Simulation summary

| crystal | symmetry | theory | lattice constant a [Å] | lattice constant b [Å] | lattice constant c [Å] | density [g/cm³] | mean distance to the nearest neighbour [Å] | β of the conventional cell [°] |
|---|---|---|---|---|---|---|---|---|
| Ag2HgSiS3Se | Cm | PBEsol | 8.003 | 7.856 | 6.940 | 5.732 | 2.304 | 124.7 |